Formula & Symmetry & Theory & Result & expt. \\
\hline
C$_{14}$H$_{30}$N$_{2}$O$_{14}$ & P$\bar{1}$ & r²SCAN+rVV10 & hole effective mass along the a axis 1.5 m₀ & - \\
MnAcO$_{4}$ & I4$_{1}$/amd & r²SCAN+U & effective mass of holes in the a–b plane 14 m₀; m$_{h}$* (∥ c) 0.76 m₀ & - \\
C5H4LiNO3S & P-1 & r²SCAN+rVV10 & m$_{h}$* at 13° from [101] 15 m₀; m$_{h}$* at 23° from [10$\bar{1}$] 30 m₀ & - \\
Y2FeCrO6 & P21/c & r²SCAN+U & hole effective mass along b 3.4 m₀; m$_{h}$* at 11° from [10$\bar{1}$] 4.0 m₀; m$_{h}$* at 24° from [101] 4.5 m₀ & - \\
Rb5CuAs2 & P63/mmc & r²SCAN+rVV10 & effective mass of holes in the a–b plane 2.3 m₀; m$_{h}$* (∥ c) 2.5 m₀ & - \\
SmLa$_{2}$Cs$_{3}$S$_{6}$ & C2/m & r²SCAN+rVV10 & hole effective mass along the a axis 1.2 m₀; hole effective mass along b 1.2 m₀; hole effective mass perpendicular to the ab plane 3.0 m₀ & - \\
MnLi$_{2}$I$_{5}$ & Cm & r²SCAN+U+rVV10 & hole effective mass at 18 degrees from the crystallographic a direction 0.84 m₀; hole effective mass along b 0.94 m₀; hole effective mass at 18° from the normal to the ab plane 1.9 m₀ & - \\
Tl2Cu2ThSe4 & C2/m & r²SCAN+rVV10 & hole effective mass along b 0.66 m₀; hole effective mass at 12 degrees from the crystallographic a direction 3.4 m₀; hole effective mass at 12° from the normal to the ab plane 10 m₀ & - \\
Mo$_{2}$Se$_{3}$S & P$\bar{6}$m2 & r²SCAN+rVV10 & effective mass of holes in the a–b plane 0.84 m₀; m$_{h}$* (∥ c) 1.4 m₀ & - \\
CdMgBr$_{4}$ & R$\bar{3}$m & r²SCAN+rVV10 & effective mass of holes in the a–b plane 2.3 m₀; m$_{h}$* (∥ c) 27 m₀ & - \\
AuCuNa$_{2}$F$_{8}$ & P$\bar{1}$ & DFT (r2SCAN) & m$_{h}$* (∥ c) 1.2 m₀ & - \\
wurtzite zinc telluride & - & r²SCAN+rVV10 & effective mass of holes in the a–b plane 0.62 m₀; m$_{h}$* (∥ c) 1.0 m₀ & ZnTe (phase not stated): hole mass = 0.6 m_e (weighted average); ZnTe (zincblende, F-43m): hole mass = 0.6 m_e \\
Cd3(CO3)(SeO3)(OH)2 & Pnma & r²SCAN+rVV10 & hole effective mass along b 7.9 m₀; m$_{h}$* (∥ c) 12 m₀; hole effective mass along the a axis 14 m₀ & - \\
PdSiS & Pca2$_{1}$ & DFT (r2SCAN) & hole effective mass along the a axis 0.29 m₀; hole effective mass along b 0.49 m₀; m$_{h}$* (∥ c) 0.67 m₀ & - \\
Gd$_{4}$Po$_{3}$S$_{4}$ & C2/m & r²SCAN+rVV10 & m$_{h}$* at 7° from [10$\bar{1}$] 0.19 m₀; m$_{h}$* at 7° from [101] 0.76 m₀; hole effective mass along b 3.7 m₀ & - \\
BaAlNpO6 & P312 & DFT (r2SCAN) & effective mass of holes in the a–b plane 4.7 m₀; m$_{h}$* (∥ c) 2.9 m₀ & - \\
KCdCl2F & P21/m & r²SCAN+rVV10 & hole effective mass along b 3.0 m₀; effective hole mass along a direction tilted 2° from the c axis 14 m₀ & - \\
UHgK$_{2}$Cl$_{6}$ & R3 & r²SCAN+U & effective mass of holes in the a–b plane 7.2 m₀; m$_{h}$* (∥ c) 5.6 m₀ & - \\
In$_{2}$BeSe$_{4}$ & I$\bar{4}$2m & r²SCAN+rVV10 & effective mass of holes in the a–b plane 0.90 m₀; m$_{h}$* (∥ c) 0.74 m₀ & - \\
FeMnBaF$_{7}$ & P2$_{1}$/c & r²SCAN+U & m$_{h}$* at 20° from [101] 18 m₀; hole effective mass along b 24 m₀ & - \\
Ga$_{3}$Ca$_{3}$SbSi$_{2}$O$_{14}$ & P321 & DFT (r2SCAN) & effective mass of holes in the a–b plane 12 m₀; m$_{h}$* (∥ c) 7.2 m₀ & - \\
CoPbTlCl$_{5}$ & C2/c & r²SCAN+U+rVV10 & effective hole mass along a direction tilted 6° from the c axis 2.0 m₀; hole effective mass at 6° from the normal to the bc plane 5.8 m₀; hole effective mass along b 7.0 m₀ & - \\
Rb$_{2}$HAsO$_{4}$·6H$_{2}$O & Cc & DFT (r2SCAN) & hole effective mass at 3 degrees from the crystallographic a direction 19 m₀; hole effective mass along b 20 m₀; hole effective mass at 3° from the normal to the ab plane 36 m₀ & - \\
PtGeS$_{4}$ & C2/m & r²SCAN+rVV10 & hole effective mass along a* 0.59 m₀; hole effective mass along b 0.66 m₀; m$_{h}$* (∥ c) 1.7 m₀ & - \\